Simulation summary

- a-Ta13.4Zr13.4Ti4.4O68.9: DFT-r2SCAN (remark: a learned potential made the glass) ε_s 20.9
- amorphous Ti47La20Al18Nb15 oxide: DFT-r2SCAN (remark: a learned potential made the glass) ε_s 22.4
- a-Si16.2Al11.6B10.8O52.2N9.2: DFT-r2SCAN (remark: a learned potential made the glass) ε_s 4.90
- a-Zr28.9Sr10.7O44.1N16.3: DFT-r2SCAN (remark: a learned potential made the glass) ε_s 22.2
- amorphous La44Zr35Al21 oxide: DFT-r2SCAN (remark: a learned potential made the glass) ε_s 21.7
- a-La26.5Mg7.2Hf4.4Zr2O59.8: DFT-r2SCAN (remark: a learned potential made the glass) ε_s 25.2
- amorphous gallium-germanium-tellurium-selenium (9 at.% Ga, 36 at.% Ge, 35 at.% Te and 20 at.% Se): DFT-r2SCAN (remark: a learned potential made the glass) ε_s 19.7
- a-Y36.3Zr5.9O41.1N16.8: DFT-r2SCAN (remark: a learned potential made the glass) ε_s 22.8
- amorphous germanium-arsenic-tellurium (39 at.% Ge, 22 at.% As and 39 at.% Te): DFT-r2SCAN (remark: a learned potential made the glass) ε_s 26.0
- a-Zn21.1In11.4Sn9.7O57.7: DFT-r2SCAN (remark: a learned potential made the glass) ε_s 15.5
- a-Si24.2Ca13.6O62.1: DFT-r2SCAN (remark: a learned potential made the glass) ε_s 6.98
- a-Zr12.1Hf8.8Nb7.8Sr5.1O66.3: DFT-r2SCAN (remark: a learned potential made the glass) ε_s 19.5
- a-Zr29Al8.7O44.9N17.4: DFT-r2SCAN (remark: a learned potential made the glass) ε_s 22.4
- a-Si21B11Ca4.8O63.2: DFT-r2SCAN (remark: a learned potential made the glass) ε_s 4.68
- a-Sn14.8In9.5Ge8.8Ga2.1O64.7: DFT-r2SCAN (remark: a learned potential made the glass) ε_s 13.5
- a-In19Zr9.9Ga9.1O62: DFT-r2SCAN (remark: a learned potential made the glass) ε_s 16.7